Computed values

| formula | space group | case | method | remark | result |
|---|---|---|---|---|---|
| hexagonal V4AlSnC2 (vanadium aluminum tin carbide) | P-6m2 | - | PET-MAD-S 1.6 (machine-learned potential) | without LO-TO splitting | highest optical phonon frequency at Γ 657 cm^-1 |
| cubic Kr | Pm-3n | at 1.5 GPa | DFT (LDA) | without LO-TO splitting | highest optical phonon frequency at Γ 139 cm^-1 |
| hexagonal Y3AuNiCuAl3 | P-6 | - | PET-OMat-S (machine-learned potential) | - | C44 55.62 GPa; Poisson's ratio νH in the Hill approximation 0.353; polycrystalline longitudinal sound velocity 4.418 km s⁻¹; transverse acoustic velocity vT in polycrystalline form 2.107 km s⁻¹; elastic Debye temperature θD 261.9 K |
| rhombohedral intermetallic CoNi2Mn | R-3m | - | PET-OMat-S (machine-learned potential) | - | bulk modulus B 158 GPa |